| Crystal | Symmetry | Case | Method | Remark | Result |
|---|---|---|---|---|---|
| B20 NiSi | P2_13, no. 198 | (001) surface, 11.2 Å film | LDA | - | N(E) within ~0.2 eV of E_F 0.342 states/eV per atom |
| PbSi2Ge3 | Imm2 | (010) surface, 6.1 Å film | AM05 | - | N(E) within ~0.2 eV of E_F 0.666 states/eV per atom |
| BaSn | Cmcm | (001) surface, 9.4 Å film | PBE | - | N(E) within ~0.2 eV of E_F 0.949 states/eV per atom |
| Heusler VCo2Si | - | (110) surface, 8.0 Å film | PW91 | - | N(E) within ~0.2 eV of E_F 0.847 states/eV per atom; spin polarization ratio near the Fermi energy 35.59 %; maximum spin magnetic moment on a single atom 0.867 μ_B |
| FeSi-type PtAl | - | (001) surface, 9.7 Å film | PBEsol | - | N(E) within ~0.2 eV of E_F 0.326 states/eV per atom |
| L11 PtCu | R-3m | (10-10) surface, 6.3 Å film | PBE | - | N(E) within ~0.2 eV of E_F 0.834 states/eV per atom |
| rhombohedral Ba2N | R-3m, no. 166 | (11-20) surface, 9.8 Å film | optB86b-vdW | - | N(E) within ~0.2 eV of E_F 0.442 states/eV per atom |
| hexagonal NbSiC2 | P6_3mc, no. 186 | (10-10) surface, 11.0 Å film | PBEsol | - | N(E) within ~0.2 eV of E_F 0.338 states/eV per atom |
| TiV3Al2C2 | P3m1 | (11-20) surface, 5.8 Å film | revPBE | - | N(E) within ~0.2 eV of E_F 0.665 states/eV per atom |
| monoclinic HfTaSe4 | P2/m, no. 10 | nanosheet, 1 layer | LDA | - | N(E) within ~0.2 eV of E_F 0.399 states/eV per atom |
| CaCO | - | (100) thin film, about 9 Å thick, with Ge for the outermost C | LDA | - | N(E) within ~0.2 eV of E_F 0.477 states/eV per atom |
| tetragonal YB4 | P4/mbm, no. 127 | (100) surface, 14.0 Å film | PBE+D2 | - | N(E) within ~0.2 eV of E_F 0.211 states/eV per atom |
| monoclinic MoReS4 | C2/m, no. 12 | nanosheet, 1 layer | LDA | - | N(E) within ~0.2 eV of E_F 0.504 states/eV per atom |
| cubic CaAu2Cd | Fm-3m, no. 225 | (110) surface, 7.3 Å film | r2SCAN | doubtful | N(E) within ~0.2 eV of E_F 0.368 states/eV per atom |
| orthorhombic ordered CuIn0.5Al1.5 | Fmm2, no. 42 | (110) surface, 8.6 Å film | PBEsol | doubtful | N(E) within ~0.2 eV of E_F 0.319 states/eV per atom |
| trigonal PtSTe | P3m1, no. 156 | (11-20) surface, 7.7 Å film | PBE | - | N(E) within ~0.2 eV of E_F 0.660 states/eV per atom |
| orthorhombic FeMoAs2 | Pmn2_1, no. 31 | (100) surface, 5.0 Å film | PBE | - | N(E) within ~0.2 eV of E_F 0.582 states/eV per atom; spin polarization ratio near the Fermi energy -4.89 %; maximum spin magnetic moment on a single atom 1.270 μ_B |
| SiO2 | - | (110) thin film, about 12 Å thick, with Se for the outermost O | LDA | doubtful | N(E) within ~0.2 eV of E_F 0.093 states/eV per atom |
| B2 TiRu | Pm-3m, no. 221 | (110) surface, 6.5 Å film | r2SCAN | - | N(E) within ~0.2 eV of E_F 0.662 states/eV per atom |
| hexagonal ordered Zr0.5Ti0.5N | P-6m2, no. 187 | (11-20) surface, 6.2 Å film | PBEsol | - | N(E) within ~0.2 eV of E_F 0.574 states/eV per atom |
| tetragonal Cu2As | P4/nmm, no. 129 | (100) surface, 9.4 Å film | PBE | - | N(E) within ~0.2 eV of E_F 0.304 states/eV per atom |
| RbLi4La | P6/mmm | - | PBEsol | - | N(E) within ~0.2 eV of E_F 0.870 states/eV per atom |
| orthorhombic InSb | Imm2, no. 44 | - | PBE | - | N(E) within ~0.2 eV of E_F 0.397 states/eV per atom; average Fermi velocity 12.29 10⁵ m/s |
| monoclinic NbW2Si6 | C2/m, no. 12 | (100) surface, 16.0 Å film | optB88-vdW | - | N(E) within ~0.2 eV of E_F 0.429 states/eV per atom |
| 4H-Ag | P6_3/mmc, no. 194 | (0001) surface, 11.9 Å film | PBE | - | N(E) within ~0.2 eV of E_F 0.287 states/eV per atom |
| cubic YSn3 | Pm-3m, no. 221 | (111) surface, 8.0 Å film | LDA | doubtful | N(E) within ~0.2 eV of E_F 0.362 states/eV per atom |
| η-AuSn4 | Ccce | (001) surface, 10.0 Å film | PBE | doubtful | N(E) within ~0.2 eV of E_F 0.463 states/eV per atom |
| rhombohedral ordered Hf0.75Zr0.25N | R-3m, no. 166 | (11-20) surface, 6.4 Å film | LDA | - | N(E) within ~0.2 eV of E_F 0.462 states/eV per atom |
| orthorhombic IrMoO5 | Amm2, no. 38 | (010) surface, 5.9 Å film | revPBE | - | N(E) within ~0.2 eV of E_F 0.402 states/eV per atom |
| orthorhombic GeC | Imm2, no. 44 | nanosheet, 2 layers | vdW-DF-cx | doubtful | N(E) within ~0.2 eV of E_F 0.309 states/eV per atom |
| orthorhombic Ta2VC3 | Immm, no. 71 | (001) surface, 18.6 Å film | PBE | - | N(E) within ~0.2 eV of E_F 0.534 states/eV per atom |
| monoclinic Ag2CuSn | P2_1/m, no. 11 | (010) surface, 9.1 Å film | PBEsol | - | N(E) within ~0.2 eV of E_F 0.266 states/eV per atom |